Computed values

beta-Ta₂H by r2SCAN meta-GGA → calculated VBM–CBM gap 0.00 eV
NaBa₂AcTe₄ (P2/m) by HSE06 hybrid DFT → calculated VBM–CBM gap 1.78 eV